Computed values

Calculations on Ba$_4$FeCuO$_4$F$_4$ in Cmmm with SevenNet-l3i5 (machine-learned potential) yield a shear modulus (Hill average) of 34.31 GPa, a Young's modulus (Hill average) of 89.09 GPa, a highest zone-centre vibration of the computed cell of 479.8 cm⁻¹, an energy of mixing from Ba2CuO2F2 and Ba2FeO2F2 in the I4/mmm structure of -1.568 meV/atom, a Poisson's ratio (Hill average) of 0.298 and a longitudinal speed of sound in a polycrystal of 4.581 km/s. With DFT-r2SCAN, we obtain for Y$_6$RhZn in C2/m a density of states within about 0.4 eV of the Fermi level of 1.164 states/eV per atom.